Q: What does HSE06 on r2SCAN geometries give for interstitial He at the core of the pure-edge Lomer dislocation with Si core atoms in SiC (carborundum) (space group F-43m, no. 216) (Burgers vector 1/2⟨110⟩, line along ⟨110⟩, glide plane (001), core structure: 5/7 ring, one defect per 12.3 Å of line) (remark: the same calculation in r2SCAN missed its lab check in Si; the crystal between the cell's cores is strongly sheared)?
A: The dislocation binding energy of the defect with charge 0, positive if attractive is 1.47 eV.

Task: estimate the HSE06 result for a complex of Ca on the Zr site and Cl on the O site in monoclinic zirconium(IV) oxide (space group P2_1/c, no. 14) (charge 0, spin 1/2, on the O site with 3 Zr at a mean 2.09 Å, about C1 symmetry, nucleus: Zr with 6 O at 2.06 to 2.19 Å and 1 Cl at 2.48 Å, 4.42 Å from the atom with the most spin) (remark: this charge is never the stable one; the isotropic part is numerically unsure by about 3 MHz; the isotropic part lacks core polarization).
Answer: smallest-magnitude principal value of the ⁹¹Zr hyperfine tensor -1.18 MHz, ⁹¹Zr principal hyperfine coupling constant of intermediate magnitude -1.24 MHz and largest-magnitude principal value of the ⁹¹Zr hyperfine tensor -3.21 MHz